DFT results

Crystal & System & Method & Remark & Result \\
\hline
amorphous In-Zn oxide (In:Zn = 1:3) & O atom (bonded to 3 In and 1 Zn; 3.77 Å from the defect) at an O vacancy holding one H (charge -1; as H on metal; the missing O was bonded to 3 In and 1 Zn; nearest metals In at 1.7 Å, Zn at 2.0 Å, Zn at 2.2 Å, Zn at 2.7 Å and Zn at 3.0 Å) & DFT (r2SCAN) & such values missed their lab check; a learned potential made the glass; it may ionize in a larger cell; metals trap two of the electrons, and in HSE06 such forms are almost never as stable as charge +1; the sign means little, as η is near 1 & ¹⁷O quadrupolar coupling constant C_Q -3.80 MHz; electric field gradient asymmetry parameter 0.97 \\
amorphous In-Ga-Zn oxide (In:Ga:Zn = 1:1:2) & O atom (bonded to 3 In and 1 Zn; 3.44 Å from the defect) at interstitial H (charge +1; as a hydroxyl; nearest metals Zn at 2.4 Å, Zn at 2.6 Å, Zn at 2.9 Å, In at 2.9 Å and In at 3.4 Å) & DFT (r2SCAN) & such values missed their lab check; a learned potential made the glass & ¹⁷O quadrupolar coupling constant C_Q 1.56 MHz; electric field gradient asymmetry parameter 0.32 \\
reduced-density amorphous InGaZnO$_4$ (ρ = 5.53 g cm⁻³) & O atom (bonded to 3 In and 1 Zn; 3.42 Å from the defect) at an O vacancy (charge 0; the missing O was bonded to 1 In, 1 Ga and 1 Zn; nearest metals Zn at 2.2 Å, In at 2.2 Å, Ga at 2.6 Å, Zn at 3.2 Å and Zn at 3.3 Å) & HSE06 on r2SCAN geometries & such values missed their lab check; a learned potential made the glass; it may ionize in a larger cell & ¹⁷O quadrupolar coupling constant C_Q -1.96 MHz \\
amorphous mixed oxide of indium, gallium and zinc in the atomic proportions 5:1:6 & O atom (bonded to 1 Ga and 2 Zn; to 1 In, 1 Ga and 2 Zn without the defect; 3.75 Å from the defect) at an O vacancy holding one H (charge -1; as H on metal; the missing O was bonded to 2 In and 2 Zn; nearest metals Zn at 2.0 Å, Zn at 2.1 Å, In at 2.1 Å, In at 2.3 Å and In at 3.7 Å) & HSE06 on r2SCAN geometries & such values missed their lab check; a learned potential made the glass; metals trap two of the electrons, and in HSE06 such forms are almost never as stable as charge +1; includes a lasting rearrangement of the glass & ¹⁷O quadrupolar coupling constant C_Q 4.38 MHz \\
amorphous Ga2O3 & O atom (bonded to 3 Ga at 1.85 to 1.96 Å), defect-free, quenched sample 4 & HSE06 on r2SCAN geometries & such values missed their lab check; a learned potential made the glass & ¹⁷O quadrupolar coupling constant C_Q 6.05 MHz \\
amorphous mixed oxide of indium, gallium and zinc in the atomic proportions 3:1:2 & O atom (bonded to 3 In and 1 Zn; 3.06 Å from the defect) at an O vacancy (charge +2; the missing O was bonded to 3 In and 1 Ga; nearest metals Ga at 2.2 Å, In at 2.3 Å, In at 2.4 Å, In at 2.5 Å and Zn at 3.2 Å) & HSE06 on r2SCAN geometries & such values missed their lab check; a learned potential made the glass & ¹⁷O quadrupolar coupling constant C_Q 3.59 MHz \\
amorphous In-Zn oxide (In:Zn = 1:5) & O atom (bonded to 1 In and 3 Zn; 3.20 Å from the defect) at an O vacancy holding one H (charge +1; as H on metal; the missing O was bonded to 4 Zn; nearest metals Zn at 1.9 Å, Zn at 2.0 Å, Zn at 2.0 Å, Zn at 2.8 Å and Zn at 3.1 Å) & LAK on r2SCAN geometries & such values missed their lab check; a learned potential made the glass & ¹⁷O quadrupolar coupling constant C_Q 5.80 MHz \\
amorphous In-Ga-Zn oxide (In:Ga:Zn = 2:1:1) & O atom (bonded to 1 In, 1 Ga and 1 Zn at 1.83 to 2.08 Å) (the higher in coupling of 2 such), defect-free, quenched sample 5 & LAK on r2SCAN geometries & such values missed their lab check; a learned potential made the glass & ¹⁷O quadrupolar coupling constant C_Q 4.94 MHz \\
amorphous mixed oxide of indium, gallium and zinc in the atomic proportions 4:2:3 & O atom (bonded to 2 In and 2 Zn at 2.00 to 2.19 Å), pristine structure from quench run 5 & DFT (r2SCAN) & such values missed their lab check; a learned potential made the glass & ¹⁷O quadrupolar coupling constant C_Q 2.49 MHz; electric field gradient asymmetry parameter 0.54 \\
amorphous In-Ga-Zn oxide (In:Ga:Zn = 5:1:3) & O atom (bonded to 4 In; 3.64 Å from the defect) at interstitial H (charge -1; as a hydroxyl; nearest metals Ga at 2.4 Å, Ga at 2.5 Å, In at 2.6 Å, Zn at 3.0 Å and In at 3.1 Å) & DFT (r2SCAN) & such values missed their lab check; a learned potential made the glass; it may ionize in a larger cell; metals trap two of the electrons, and in HSE06 such forms are almost never as stable as charge +1; includes a lasting rearrangement of the glass & ¹⁷O quadrupolar coupling constant C_Q -2.46 MHz; electric field gradient asymmetry parameter 0.88 \\
amorphous oxide of In and Ga in the atomic ratio 1:1 & O atom (bonded to 3 In and 1 Ga; 3.00 Å from the defect) at an O vacancy holding two H (charge +2; as one H on metal and a hydroxyl; the missing O was bonded to 1 In and 2 Ga; nearest metals In at 2.0 Å, Ga at 2.2 Å, Ga at 2.2 Å, Ga at 3.2 Å and In at 3.3 Å) & HSE06 on r2SCAN geometries & such values missed their lab check; a learned potential made the glass; the structure isn't a minimum in HSE06 & ¹⁷O quadrupolar coupling constant C_Q 3.19 MHz \\
amorphous mixed oxide of indium, gallium and zinc in the atomic proportions 1:4:1 & O atom (bonded to 2 Ga and 1 Zn at 1.86 to 1.96 Å), pristine structure from quench run 1 & r2SCAN with semicore states & such values missed their lab check; a learned potential made the glass & ¹⁷O quadrupolar coupling constant C_Q 6.19 MHz \\